Simulation summary

Ga3AsSb2 (I-4m2), (100) surface, 4.2 Å film; PBEsol+D3(BJ) (remark: doubtful: it includes the strain energy of another functional's geometry); γ_surf 0.74 J/m²
W2MoTe2SSe3, sheet; DFT (PBE); mean nearest-neighbor separation 2.542 angstrom; height difference Δz between the highest and lowest atoms 3.880 angstrom; a-axis lattice constant 3.369 angstrom; length of lattice vector b 17.41 angstrom; mean bond length at the S site for 3-fold coordination 2.421 angstrom; mean bond length at the Te site for 3-fold coordination 2.731 angstrom
rhombohedral Cl1 I1 Li2 (R-3m, #166), neutral I vacancy (VI), supercell of 28 atoms; DFT (PBE); average outward displacement of the defect's nearest neighbors -0.397 angstrom; greatest distance moved by any host atom 0.399 angstrom
trigonal Cd1 O2 Zn1 (P3m1, #156); HSE03; calculated maximum gap around the Fermi energy 0.915 eV; calculated energy gap between occupied and unoccupied states 0.915 eV